First-principles data

- BiCuSeO (P4/nmm), at 5 GPa: r2SCAN mean atomic volume 16.5 Å³/atom
- manganese cobalt silver oxide Mn$_{4}$Co$_{3}$AgO$_{12}$ (R$\bar{3}$): PBE+U heat of formation -1.49 eV/atom
- bismuth(III) oxide (Bi$_{2}$O$_{3}$) (Fd$\bar{3}$m): rev-vdW-DF2 heat of formation -1.31 eV/atom; vs measured: Bi2O3 (P21/c): formation enthalpy -577 kJ/mol (298 K)
- ordered W$_{0.5}$Mo$_{0.5}$S$_{2}$, 2D form, -0.75% uniaxial strain along a shortest lattice vector: GFN1-xTB (tight binding) strain-induced change in total energy 0.516 meV per atom, in-plane uniaxial stress (+ tensile, − compressive) -0.749 N/m